* single gas-phase pair of neutral Si and Co atoms, lowest of the calculated electronic states: scalar-relativistic r2SCAN energy gap between the two lowest electronic configurations found at 1.3 Å 0.62 eV, energy gap between the two lowest electronic configurations found at 1.4 Å 0.28 eV, energy gap between the two lowest electronic configurations found at 1.5 Å 0.15 eV, energy gap between the two lowest electronic configurations found at 1.6 Å 0.39 eV, energy gap between the two lowest electronic configurations found at 1.8 Å 0.52 eV, energy gap between the two lowest electronic configurations found at 2 Å 0.47 eV
* perovskite CaTiO3 with 1 Al for Ti and 1 Ta for Ti in 8 formula units, lowest arrangement found, stress-free, space group P-1, pseudocubic axes a ≤ b ≤ c: PBEsol (remark: not checked against measurements) unit-cell dimension a 3.799 angstrom, cell parameter along the b axis 3.805 angstrom, cell parameter along the c axis 3.808 angstrom, V_cell/Z 55.04 Å³, mean octahedron–anion–octahedron bond angle 154.4 degrees, greatest deviation of any interaxial angle from 90° 0.9 degrees
* slab model of the orthorhombic Pca21 ZrO2 (101) surface (free-standing, 8 cation layers), polar axis along c, under -1.5% biaxial strain, clean surfaces labeled by the as-cut polarization: HSE06 on r2SCAN+rVV10 geometries (remark: not checked against measurements) relative energy of the identically strained bulk counterpart (unstrained monoclinic P21/c bulk taken as zero) 78.8 meV per cation
* near-interface Si dangling bond with three Si back-bonds at Al2O3/Si(001), 0.5 Å into the Si from interface 2, the lower (001) face of Si against Al2O3, total charge 0, reaction: Si• + HF → Si-F + H: r2SCAN+rVV10 (remark: one path at one site in one model; the released atom ends up bonded, not free; an end point may not be fully relaxed; more than one step, with one saddle converged; not checked against measurements) E_TS relative to neutral DB + HF(g) -0.31 eV
* bare (101) surface of anatase TiO2, ordered monolayer of the phosphonic acid C10H6F17O3P (R-PO(OH)2 → RPO3H* + H*, R = 1H,1H,2H,2H-perfluorodecyl, H* on a surface anion): r2SCAN+rVV10 on rev-vdW-DF2 geometries (remark: this kind of calculation missed its lab check) SAM packing density with the lowest energy per adsorbate (2.07 vs 2.58 vs 3.45) 2.58 molecules/nm²
* clean Ru(0001), surface Ru atom (bonded to H and 9 Ru; level with the adsorbate-free surface's top heavy atom; one of 2 alike) beside the adsorbed product of the step NH3 → NH2* + H* (NH3 dissociates at a bond to H), θ = 0.99 nm⁻²: PBEsol ΔSCF on r2SCAN+rVV10 geometries (remark: the product may have lower forms) Ru 3d5/2 core-electron binding energy (CEBE) from E_F on a scale anchored to one measured line 279.67 eV, Ru 3d5/2 CLS relative to the substrate component -0.32 eV
* tetragonal-phase (P4mm) BaTiO3(001) with RuO2-terminated SrRuO3(001) top and bottom contacts shorted together, 17 cation planes thick, ending in BaO, cubic perovskite SrRuO3 strained to fit the film, abrupt single-domain model, with Pb in place of all the outermost cations at its top interface, polarized away from the top interface, at the interface that the polarization points toward: r2SCAN+rVV10 (remark: not checked against measurements) distance along the interface normal from the film's last cations to the 1st electrode layer 1.97 angstrom, vertical buckling in the electrode's terminating layer at the interface 0.03 angstrom, areal Bader charge density of the nearer half of the electrode -1.87 e/nm², average Bader charge per O atom in the film's outermost O layer -1.19 e, signed distance from the film's outermost cation plane to its outermost oxygen atom (outward positive) -0.11 angstrom
* polar orthorhombic (Pca21) Hf0.5Zr0.5O2 with Ba on 3.12% of the cation sites and compensating vacancies on 1.56% of the O sites, (001) film at -1% biaxial strain, one quasi-random Zr16Hf15BaO63 cell, single domain, axis 1 the long one and 3 along the polarization as counted from fluorite: r2SCAN+rVV10 (remark: not checked against measurements) e33 -1.25 C/m2, e31 -1.17 C/m2, e32 -1.78 C/m2, e15 -0.14 C/m2, e24 0.67 C/m2
* I-precovered Ir(111) (2.9 I per nm²) with adsorbed IrF, surface cell area 1.03 nm²: rev-vdW-DF2 Bader charge on the adsorbate (net) -0.24 e, adsorption-induced work function change 0.48 eV, largest harmonic frequency of the adsorbed species 585 cm^-1
* Sb substituting for Si at the coincidence interface of C54 TiSi2(001) with Si-terminated 3C-SiC(111), solute coverage of one atom per 0.59 nm², surface unit cells matched 3:7, relative rotation 10.7°, 1.6% and 1% strain on SiC, a < b < c setting: RPBE (remark: the same calculation in r2SCAN missed its lab check; an idealized interface, with no sites tried inside the SiC; includes a transfer of charge that parted faces wouldn't have) free-surface minus interface segregation energy per solute atom (Rice-Wang, negative = embrittling), with the solute on the SiC fracture surface -1.80 eV
* Te impurity at the Σ5 (210)[001] symmetric tilt grain boundary in face-centered cubic Cu, substitutional at a Cu site 1.1 Å from the GB plane, one solute per 0.86 nm²: r²SCAN (remark: this method missed its lab check) segregation energy ΔE_seg from a bulk Cu substitutional site (negative if bound) -0.87 eV
* aqueous conversion of [Ru(C2HO4)(H2O)5]²⁺ (octahedral, doublet, ligand bound by 1 carboxyl O, protonated at carboxyl O) to [Ru(C2HO4)(H2O)4]²⁺ (octahedral, doublet, ligand bound by 2 carboxyl O, protonated at carboxyl O), balanced by liquid water; ligand, in any protonation state: oxalate: PBE0-D3(BJ)/SMD//B3LYP-D4 with no outer waters (remark: not checked against measurements) standard free energy change ΔG° at 25 °C 0.3 kJ mol⁻¹